Calculated properties

formula & space group & case & method & result \\
\hline
Ni2O3 & R-3 & double counting: following, bands: r2scan, kelvin: 600, wavelength: 633 & r2SCAN+DMFT at 600 K with no U on the anions & DMFT-calculated reflectivity R at λ = 633 nm 38 %; α$_{DMFT}$(λ = 633 nm) 36.7 per μm; photon energy at α = 5 × 10⁴ cm⁻¹ for an insulator in DMFT 0.6 eV; α$_{sol}$ (200 nm film, DMFT) 97 % \\
PbBi8Se & Imm2 & - & r2SCAN+rVV10 & net spin moment 0.00 μ_B/atom \\
As3 Ca1 Ga1 Si1 & Cc & - & r2SCAN+rVV10 & ρ 4.03 g cm⁻³; formation energy with respect to competing phases 134 meV atom⁻¹; cohesion energy 3.74 eV atom⁻¹ \\
Mg5 Rh6 Tl1 & Immm & - & DFT-r2SCAN & ρ(300 K) 6.5 μΩ-cm \\
Be1 Li1 & Fd-3m & spin-orbit: if heavy & anisotropic Eliashberg theory in r2SCAN & anisotropic Eliashberg Tc with the r2SCAN functional (incl. SOC correction, if any) 4.3 K \\
Bi1 Cs2 Li1 O3 & P2$_{1}$3 & - & DFT-HSE06 & theoretical minimum direct band gap 4.22 eV; theoretical band gap including spin-orbit coupling 4.11 eV; ρ 4.91 g cm⁻³; formation energy with respect to competing phases 27 meV atom⁻¹ \\
tetragonal ADA (ammonium dihydrogen arsenate) & - & - & r2SCAN, static, by perturbation theory & largest zero-frequency second-harmonic coefficient d for co-polarized fields 0.81 pm/V; static powder d$_{eff}$ 0.59 pm/V \\
Y2RuB6 & Pbam & - & r2SCAN, quasi-harmonic to first order & mean linear thermal expansion coefficient at room temperature from r2SCAN 6.0 ppm/K; average linear thermal expansion coefficient from 300 to 1000 K calculated with r2SCAN 7.7 ppm/K; mode-averaged Grüneisen parameter at room temperature calculated with the r²SCAN functional 1.41; isochoric temperature derivative of pressure at room temperature from r2SCAN 3.61 MPa/K \\